Simulation summary

| Crystal | Space group | Case | Functional | Remark | Mean outward shift of the defect site's first shell of neighbours [Å] | Largest shift of a host atom [Å] |
|---|---|---|---|---|---|---|
| ZnGeN₂ | R3m | neutral point defect V_N (next to 3 Ge and 1 Zn), periodic cell with 28 atoms | DFT-PBE | - | -0.020 | 0.062 |
| Ta₅NbN₆ | Pmm2 | neutral point defect V_N (site 3 of 4), periodic cell with 24 atoms | DFT-r2SCAN | - | 0.008 | 0.027 |
| Cd₂SSe | Cm | neutral point defect V_S (site 1 of 3), periodic cell with 36 atoms | DFT-r2SCAN | - | -0.201 | 0.693 |
| LaTh3Zn2 | Fmm2 | neutral La vacancy, 24-atom cell | DFT-r2SCAN | - | -0.036 | 0.254 |
| NiGaS₂Br₂ | Pmm2 | neutral point defect V_S (site 2 of 2), periodic cell with 24 atoms | rVV10 | - | 0.163 | 0.287 |
| RuCu₂Al₆ | P3̄m1 | neutral point defect V_Cu, periodic cell with 36 atoms | DFT-r2SCAN | - | -0.051 | 0.692 |
| CdZn3O4 | P3m1 | neutral O vacancy (site 1 of 4), 32-atom cell | DFT-PBEsol | - | -0.141 | 0.429 |
| delta-Al₃Ni₂ | - | neutral point defect V_Ni, periodic cell with 30 atoms | DFT-PBE | - | -0.005 | 0.080 |
| Si₆GeC₅ | P31m | neutral point defect V_Si (site 1 of 3), periodic cell with 36 atoms | DFT-PBE | - | 0.051 | 1.794 |
| FePtNi₂ | Cmmm | neutral point defect V_Fe, periodic cell with 32 atoms | DFT-PBEsol | - | -0.007 | 0.049 |
| PtNi₂ | Immm | neutral point defect Pt_Ni, periodic cell with 27 atoms | DFT-PBEsol | - | 0.031 | 0.081 |
| Al3BN4 | Cmc21 | neutral B vacancy, 32-atom cell | DFT-r2SCAN | - | 0.296 | 0.355 |
| Si5C | I-4m2 | neutral Si vacancy (site 1 of 3), 30-atom cell | DFT-PBEsol | - | -0.360 | 0.526 |
| Sr2TiTaO6 | P4/mmm | neutral O vacancy (next to 2 Ti), 30-atom cell | DFT-PBEsol | - | 0.033 | 0.076 |
| Ga₃AlP₃As | R3m | neutral point defect V_P (site 2 of 3), periodic cell with 32 atoms | DFT-PBEsol | - | -0.112 | 0.311 |
| WZrS₃Se | P3m1 | neutral point defect S_Se, periodic cell with 24 atoms | r²SCAN+D3(BJ) | - | -0.030 | 0.124 |
| nevskite (BiSe) | P-3m1 | neutral Se vacancy (site 3 of 3), 36-atom cell | PBE+D3(BJ) | - | -0.167 | 0.168 |
| SrN₂ | I4/mmm | neutral point defect V_Sr, periodic cell with 24 atoms | DFT-r2SCAN | - | 0.047 | 0.055 |
| ZrTiO4 | Pnc2 | neutral Ti-on-Zr antisite, 24-atom cell | DFT-PBEsol | - | -0.092 | 0.154 |
| CoPt3O6 | Cmmm | neutral Pt vacancy (4-fold site), 30-atom cell | DFT-PBEsol | not the ground state | 0.009 | 0.310 |
| Al₂AsSb | R3m | neutral point defect V_As, periodic cell with 28 atoms | DFT-PBE | - | -0.160 | 0.965 |
| Pt₃PdSi₄ | Pm | neutral point defect V_Si (site 2 of 4), periodic cell with 32 atoms | DFT-PBE | - | 0.003 | 0.106 |
| WMoSeTe3 | P3m1 | neutral Mo-on-Te antisite (site 1 of 3), 24-atom cell | rev-vdW-DF2 | - | -0.248 | 0.270 |
| Cd₃Hg₂S₅ | R3m | neutral point defect S_Hg (site 1 of 2), periodic cell with 30 atoms | DFT-r2SCAN | - | -0.029 | 0.560 |